First-principles data

| compound | space group | system | functional | remark | result |
|---|---|---|---|---|---|
| orthorhombic Sr2ZnBiAs | Cmc21, No. 36 | - | EV93 | doubtful: the gap is so narrow that the bands may be inverted | mean electron mass 0.55 electron masses |
| CrB | Cmcm | +2.4% shear strain between [100] and [010] | r2SCAN | - | mean distance to the nearest neighbour 1.954 Å; shortest distance from Cr to its first shell of neighbours 2.139 Å; longest distance from Cr to its first shell of neighbours 2.258 Å |
| Mo2CuGa | Pmmm | on the lattice of V2CuGa | HSE06 | - | computed band gap 0.00 eV |
| trigonal BaPtSeO6 | P312, No. 149 | - | PBEsol | - | volume 14.3 Å³ per atom |
| monoclinic Ti2MoGa2 | C2/m, No. 12 | - | HSEsol | - | density of states within about 0.2 eV of the Fermi level 0.427 states/eV per atom |
| tetragonal Rb2NbO3F | I4mm, No. 107 | - | PBEsol | without LO-TO splitting | top optical phonon 781 cm⁻¹ |
| monoclinic Fr2Na3Cl5 | C2/m, No. 12 | - | PBEsol | - | volume 30.3 Å³ per atom |
| tetragonal CrMn2Ni | P4/mmm, No. 123 | ε_[100] = +1.5%, uniaxial | LDA | doubtful | net moment 1.14 μB per atom |
| TiCu3 | Pm-3m | - | TPSS | - | density of states within about 0.2 eV of the Fermi level 1.387 states/eV per atom; mean Fermi velocity 2.377 10⁵ m/s; spin polarisation near the Fermi level 31.26 %; largest spin moment on one atom 0.677 μB |
| rhombohedral VFeO3 | R3, No. 146 | - | PBEsol | - | longitudinal speed of sound in a polycrystal 6.821 km/s; transverse speed of sound in a polycrystal 3.218 km/s; elastic Debye temperature 509.3 K |
| rhombohedral AuGeP | R3m, No. 160 | - | PBEsol | - | energy of formation -0.06 eV per atom |
| tetragonal Na2Ag2Cl3Br | P4/mmm, No. 123 | - | WC | - | mean electron mass 0.28 electron masses |
| cubic KNaSe | F-43m, No. 216 | - | LDA | - | shear modulus (Hill average) 8.80 GPa; Young's modulus (Hill average) 23.49 GPa; highest zone-centre vibration of the computed cell 190.1 cm⁻¹; Poisson's ratio (Hill average) 0.335; longitudinal speed of sound in a polycrystal 3.680 km/s; transverse speed of sound in a polycrystal 1.835 km/s |
| cubic double perovskite Ba2LuBiO6 | - | - | BLYP+D3 | - | energy of formation -2.66 eV per atom |
| trigonal InAuNiSn | P3m1, No. 156 | - | WC | - | density of states within about 0.2 eV of the Fermi level 0.518 states/eV per atom; mean Fermi velocity 7.388 10⁵ m/s |
| In2GeSTe2 | P3m1 | - | LDA | - | lowest optical phonon at the zone centre (negative if imaginary) 60.89 cm⁻¹ |